{"formula": "the gas-phase reaction [VH4]2 → 2 VH4", "xc": "a collision-limit estimate on PBE0-D3(BJ)", "remark": "not checked against measurements; a species has a lower, rearranged form", "upper bound on log10(k∞/s⁻¹) at 200 °C": -11.1, "upper bound on log10(k∞/s⁻¹) at 300 °C": -6.1, "upper bound on log10(k∞/s⁻¹) at 400 °C": -2.6}
{"formula": "the gas-phase reaction WCl5(py) → WCl5 + pyridine", "case": "py: pyridine", "xc": "a collision-limit estimate on PBE0-D3(BJ)", "remark": "not checked against measurements; spin-orbit coupling is treated only roughly", "upper bound on log10(k∞/s⁻¹) at 200 °C": 5.4, "upper bound on log10(k∞/s⁻¹) at 300 °C": 7.7, "upper bound on log10(k∞/s⁻¹) at 400 °C": 9.3}
{"formula": "gas-phase reaction [InCl2(NMe2)]2 → 2 InCl2(NMe2)", "xc": "a collision-limit estimate on ωB97M(2)//PBE0-D3(BJ)", "remark": "not checked against measurements", "upper bound on log10(k∞/s⁻¹) at 200 °C": -7.5, "upper bound on log10(k∞/s⁻¹) at 300 °C": -2.7, "upper bound on log10(k∞/s⁻¹) at 400 °C": 0.7}
{"formula": "the gas-phase reaction Ta(NtBu)(NH2)3 → Ta(NtBu)(NH2)2 + NH2", "xc": "a collision-limit estimate on PBE0-D3(BJ)", "remark": "not checked against measurements", "upper bound on log10(k∞/s⁻¹) at 200 °C": -27.1, "upper bound on log10(k∞/s⁻¹) at 300 °C": -19.1, "upper bound on log10(k∞/s⁻¹) at 400 °C": -13.5}